Calculations on an O atom (neighbours Ga at 1.82 Å (which has 4 O), Zn at 1.95 Å (5 O), Zn at 2.06 Å (4 O), In at 2.14 Å (6 O)) in amorphous In-Ga-Zn oxide (In:Ga:Zn = 2:1:3) (defect-free, quenched sample 5, 1 eV broadening, energy scale calibrated to ZnO's measured peak) with r2SCAN with a full core hole (remark: not checked against measurements; a learned potential made the glass) yield a peak cross-section of the O K-edge absorption (1st of 3 peaks) of 0.93 Mb, a peak cross-section of the O K-edge absorption (2nd of 3 peaks) of 0.96 Mb and a peak cross-section of the O K-edge absorption (3rd of 3 peaks) of 0.54 Mb.

With r2SCAN with half a core hole, we obtain for an O atom (neighbours Zn at 1.84 Å (which has 3 O), Zn at 1.96 Å (4 O), Zn at 1.96 Å (4 O), Zn at 2.21 Å (5 O)) in a-In-Zn-O (cation ratio In:Zn = 1:5) (quenched structure 6, no defects, broadening of 1 eV, energy axis shifted so the ZnO peak matches experiment) (remark: not checked against measurements; a learned potential made the glass) a peak cross-section of the O K-edge absorption (1st of 2 peaks) of 1.07 Mb and a peak cross-section of the O K-edge absorption (2nd of 2 peaks) of 0.70 Mb.

Calculations on an O atom (neighbours Ga at 1.89 Å (which has 4 O), In at 2.25 Å (5 O), In at 2.29 Å (5 O), In at 2.36 Å (5 O); 2.66 Å from the defect) at an O vacancy (charge +2; the missing O was bonded to 1 In, 1 Ga and 1 Zn; nearest metals In at 2.2 Å, Zn at 2.7 Å, Ga at 2.8 Å, Zn at 3.0 Å and Zn at 3.2 Å) in low-density a-InGaZnO$_{4}$ model with ρ = 5.24 g·cm⁻³ (broadened by 1 eV, energy scale aligned to the experimental peak of ZnO) with r2SCAN with a full core hole (remark: not checked against measurements; a learned potential made the glass) yield a peak cross-section of the O K-edge absorption (1st of 4 peaks) of 0.97 Mb, a peak cross-section of the O K-edge absorption (2nd of 4 peaks) of 0.69 Mb, a peak cross-section of the O K-edge absorption (3rd of 4 peaks) of 0.73 Mb and a peak cross-section of the O K-edge absorption (4th of 4 peaks) of 0.44 Mb.

With r2SCAN with a full core hole, we obtain for an O atom (neighbours Ga at 1.84 Å (which has 4 O), Ga at 1.87 Å (5 O), Ga at 1.91 Å (4 O)) in a-In-Ga-O (cation ratio In:Ga = 1:2) (quenched structure 8, no defects, broadening of 1 eV, energy axis shifted so the ZnO peak matches experiment) (remark: not checked against measurements; a learned potential made the glass) a peak cross-section of the O K-edge absorption (the only peak) of 1.59 Mb.

With r2SCAN with half a core hole, we obtain for an O atom (of a hydroxyl; neighbours Ga at 1.99 Å (which has 5 O), Ga at 2.01 Å (6 O), In at 2.31 Å (6 O); H at 1.022 Å; 1.02 Å from the defect) at interstitial H (charge +1; as a hydroxyl; nearest metals Ga at 2.4 Å, Ga at 2.4 Å, Ga at 2.4 Å, In at 2.8 Å and In at 2.9 Å) in amorphous In-Ga oxide (In:Ga = 2:1) (1 eV broadening, energy scale calibrated to ZnO's measured peak) (remark: not checked against measurements; a learned potential made the glass) a peak cross-section of the O K-edge absorption (1st of 2 peaks) of 0.82 Mb and a peak cross-section of the O K-edge absorption (2nd of 2 peaks) of 1.56 Mb.

Calculations on an O atom (neighbours Ga at 1.91 Å (which has 4 O), Ga at 1.93 Å (5 O), Ga at 2.24 Å (5 O), Ga at 2.27 Å (5 O); 1.55 Å from the defect) at an O vacancy (charge +2; the missing O was bonded to 3 Ga; nearest metals Ga at 1.7 Å, Ga at 2.0 Å, Ga at 2.8 Å, Ga at 3.3 Å and Ga at 3.3 Å) in amorphous Ga$_{2}$O$_{3}$ (broadened by 1 eV, energy scale aligned to the experimental peak of ZnO) with r2SCAN with a full core hole (remark: not checked against measurements; a learned potential made the glass; includes a lasting rearrangement of the glass) yield a peak cross-section of the O K-edge absorption (1st of 3 peaks) of 1.54 Mb, a peak cross-section of the O K-edge absorption (2nd of 3 peaks) of 0.89 Mb and a peak cross-section of the O K-edge absorption (3rd of 3 peaks) of 0.96 Mb.

With LAK with a full core hole on r2SCAN geometries, we obtain for an O atom (neighbours Ga at 1.83 Å (which has 4 O), Zn at 2.04 Å (4 O), Zn at 2.08 Å (4 O), Zn at 2.23 Å (5 O); 3.88 Å from the defect) at an O vacancy (charge +2; the missing O was bonded to 4 Zn; nearest metals Zn at 1.6 Å, Zn at 1.9 Å, Zn at 2.2 Å, Zn at 2.5 Å and Zn at 3.1 Å) in a-Ga-Zn-O (cation ratio Ga:Zn = 1:5) (broadened by 1 eV, energy scale aligned to the experimental peak of ZnO) (remark: not checked against measurements; a learned potential made the glass; includes a lasting rearrangement of the glass) a peak cross-section of the O K-edge absorption (1st of 3 peaks) of 1.14 Mb, a peak cross-section of the O K-edge absorption (2nd of 3 peaks) of 0.61 Mb and a peak cross-section of the O K-edge absorption (3rd of 3 peaks) of 0.52 Mb.

With r2SCAN with a full core hole, we obtain for an O atom (neighbours Zn at 1.90 Å (which has 4 O), In at 2.07 Å (5 O), In at 2.11 Å (5 O); 2.89 Å from the defect) at an O vacancy (charge +2; the missing O was bonded to 3 In and 1 Zn; nearest metals Zn at 2.1 Å, In at 2.5 Å, In at 2.6 Å, In at 2.8 Å and Zn at 3.1 Å) in amorphous In-Ga-Zn-O (In:Ga:Zn = 5:1:3) (broadened by 1 eV, energy scale aligned to the experimental peak of ZnO) (remark: not checked against measurements; a learned potential made the glass; includes a lasting rearrangement of the glass) a peak cross-section of the O K-edge absorption (1st of 6 peaks) of 0.62 Mb, a peak cross-section of the O K-edge absorption (2nd of 6 peaks) of 0.85 Mb, a peak cross-section of the O K-edge absorption (3rd of 6 peaks) of 0.61 Mb, a peak cross-section of the O K-edge absorption (4th of 6 peaks) of 0.61 Mb, a peak cross-section of the O K-edge absorption (5th of 6 peaks) of 0.60 Mb and a peak cross-section of the O K-edge absorption (6th of 6 peaks) of 0.48 Mb.

Calculations on an O atom (neighbours Ga at 1.82 Å (which has 4 O), Ga at 1.94 Å (5 O), In at 2.05 Å (5 O)) in amorphous In-Ga-Zn-O (In:Ga:Zn = 1:2:1) (quenched structure 7, no defects, broadening of 1 eV, energy axis shifted so the ZnO peak matches experiment) with LAK with a full core hole on r2SCAN geometries (remark: not checked against measurements; a learned potential made the glass) yield a peak cross-section of the O K-edge absorption (1st of 3 peaks) of 0.97 Mb, a peak cross-section of the O K-edge absorption (2nd of 3 peaks) of 0.85 Mb and a peak cross-section of the O K-edge absorption (3rd of 3 peaks) of 0.54 Mb.

Calculations on an O atom (neighbours Ga at 1.84 Å (which has 4 O), Ga at 1.88 Å (3 O), Zn at 1.94 Å (4 O); 2.94 Å from the defect) at an O vacancy (charge 0; the missing O was bonded to 3 Ga; nearest metals Ga at 1.4 Å, Ga at 1.9 Å, Ga at 2.7 Å, Zn at 3.2 Å and Ga at 3.5 Å) in a-Ga-Zn-O (cation ratio Ga:Zn = 2:1) (broadened by 1 eV, energy scale aligned to the experimental peak of ZnO) with r2SCAN with half a core hole (remark: not checked against measurements; a learned potential made the glass) yield a peak cross-section of the O K-edge absorption (1st of 3 peaks) of 0.59 Mb, a peak cross-section of the O K-edge absorption (2nd of 3 peaks) of 1.22 Mb and a peak cross-section of the O K-edge absorption (3rd of 3 peaks) of 1.25 Mb.

Calculations on an O atom (of a hydroxyl; neighbours Zn at 2.02 Å (which has 4 O), In at 2.15 Å (6 O), In at 2.26 Å (6 O); H at 1.003 Å; 1.0 Å from the defect) at interstitial H (charge +1; as a hydroxyl; nearest metals Zn at 2.2 Å, Zn at 2.5 Å, In at 2.6 Å, In at 2.6 Å and In at 2.8 Å) in a-In-Zn-O (cation ratio In:Zn = 1:2) (broadened by 1 eV, energy scale aligned to the experimental peak of ZnO) with r2SCAN with a full core hole (remark: not checked against measurements; a learned potential made the glass) yield a peak cross-section of the O K-edge absorption (1st of 2 peaks) of 0.70 Mb and a peak cross-section of the O K-edge absorption (2nd of 2 peaks) of 1.51 Mb.

With r2SCAN with a full core hole, we obtain for an O atom (neighbours Ga at 1.81 Å (which has 4 O), Ga at 1.86 Å (4 O), Zn at 1.97 Å (4 O)) in amorphous In-Ga-Zn-O (In:Ga:Zn = 1:3:2) (quenched structure 6, no defects, broadening of 1 eV, energy axis shifted so the ZnO peak matches experiment) (remark: not checked against measurements; a learned potential made the glass) a peak cross-section of the O K-edge absorption (1st of 2 peaks) of 1.03 Mb and a peak cross-section of the O K-edge absorption (2nd of 2 peaks) of 1.00 Mb.

Calculations on an O atom (neighbours In at 2.05 Å (which has 6 O), In at 2.08 Å (6 O), In at 2.15 Å (6 O), Zn at 2.49 Å (5 O)) in amorphous In-Ga-Zn-O (In:Ga:Zn = 1:1:2) (quenched structure 5, no defects, broadening of 1 eV, energy axis shifted so the ZnO peak matches experiment) with LAK with a full core hole on r2SCAN geometries (remark: not checked against measurements; a learned potential made the glass) yield a peak cross-section of the O K-edge absorption (1st of 3 peaks) of 0.96 Mb, a peak cross-section of the O K-edge absorption (2nd of 3 peaks) of 0.93 Mb and a peak cross-section of the O K-edge absorption (3rd of 3 peaks) of 0.57 Mb.

Calculations on an O atom (neighbours Zn at 1.91 Å (which has 4 O), Zn at 2.00 Å (4 O), Zn at 2.11 Å (4 O), In at 2.16 Å (6 O)) in amorphous In-Ga-Zn-O (In:Ga:Zn = 1:1:4) (quenched structure 5, no defects, broadening of 1 eV, energy axis shifted so the ZnO peak matches experiment) with LAK with a full core hole on r2SCAN geometries (remark: not checked against measurements; a learned potential made the glass) yield a peak cross-section of the O K-edge absorption (the only peak) of 1.24 Mb.

With r2SCAN with half a core hole, we obtain for an O atom (neighbours Ga at 1.82 Å (which has 4 O), Ga at 1.85 Å (5 O), Zn at 1.94 Å (4 O)) in amorphous In-Ga-Zn-O (In:Ga:Zn = 2:3:1) (quenched structure 3, no defects, broadening of 1 eV, energy axis shifted so the ZnO peak matches experiment) (remark: not checked against measurements; a learned potential made the glass) a peak cross-section of the O K-edge absorption (1st of 4 peaks) of 1.20 Mb, a peak cross-section of the O K-edge absorption (2nd of 4 peaks) of 1.30 Mb, a peak cross-section of the O K-edge absorption (3rd of 4 peaks) of 0.42 Mb and a peak cross-section of the O K-edge absorption (4th of 4 peaks) of 0.45 Mb.

With r2SCAN with a full core hole, we obtain for an O atom (neighbours Ga at 1.96 Å (which has 4 O), Zn at 2.02 Å (4 O), Ga at 2.07 Å (4 O), Zn at 2.10 Å (4 O); 2.48 Å from the defect) at an O vacancy (charge +2; the missing O was bonded to 1 Ga and 3 Zn; nearest metals Ga at 2.1 Å, Zn at 2.3 Å, Zn at 2.4 Å, Zn at 2.5 Å and Zn at 3.2 Å) in a-Ga-Zn-O (cation ratio Ga:Zn = 1:2) (broadened by 1 eV, energy scale aligned to the experimental peak of ZnO) (remark: not checked against measurements; a learned potential made the glass) a peak cross-section of the O K-edge absorption (1st of 3 peaks) of 1.17 Mb, a peak cross-section of the O K-edge absorption (2nd of 3 peaks) of 1.03 Mb and a peak cross-section of the O K-edge absorption (3rd of 3 peaks) of 0.46 Mb.